Computed values

| crystal | system | method | remark | rise of the departing fragment (at 172.72 fs) [Å] | rise of the departing fragment (at 271.72 fs) [Å] | rise of the departing fragment (at 316.24 fs) [Å] | rise of the departing fragment (at 365.6 fs) [Å] |
|---|---|---|---|---|---|---|---|
| monoclinic HfO2(-111), starting from the bare surface, with 2 Br put in place of O at 3.1 per nm² | recoil ejection of Hf from the surface, kick along the outward normal to the Hf atom, which has 5 Hf-O and 2 Hf-Br bonds to the surface and lies 2.43 Å below the highest atom, 1.31 nm² cell at 0 K, one trajectory after a recoil of 18.24 eV, the departing fragment being the kicked atoms with any ligands that hung on them, less any that have broken away | r2SCAN molecular dynamics | may be off, as the trajectory didn't conserve energy well | 3.52 | 4.02 | 4.51 | 5.00 |